We ran GGA-PBEsol on monoclinic Ga8LiNa(010) surface (C2/m) (film 4.2 angstroms in thickness) (remark: doubtful) and found that its N(E) within ~0.2 eV of E_F is 0.197 states/eV per atom.
When AgAu (P4/mmm) is calculated with GGA-PBE (remark: doubtful), the N(E) within ~0.2 eV of E_F is 0.228 states/eV per atom.
When the (10-10) surface of PdSe (P63/mmc) (9.9 Å film) is calculated with PW91, the N(E) within ~0.2 eV of E_F is 0.539 states/eV per atom.
When a (11-20)-oriented film of TaVC2 (t_film ≈ 9 Å, surface ∥ parent {110}_cubic) is calculated with WC, the N(E) within ~0.2 eV of E_F is 0.456 states/eV per atom.
We ran AM05 on a (100)-oriented film of tungsten phosphide (approximately 9 Å thick, with Sb on the outermost P sites) and found that its N(E) within ~0.2 eV of E_F is 0.624 states/eV per atom.
We ran PBE+D3(BJ) on Bi2Te3-type indium(III) telluride (R-3m) and found that its N(E) within ~0.2 eV of E_F is 0.269 states/eV per atom.
When the (10-10) surface of TaNb2N3 (P-62m) (4.5 Å film) is calculated with GGA-PBE, the N(E) within ~0.2 eV of E_F is 0.734 states/eV per atom.
When a sheet of WHfSe4 (Cm) (1 layer) is calculated with rev-vdW-DF2, the N(E) within ~0.2 eV of E_F is 0.560 states/eV per atom.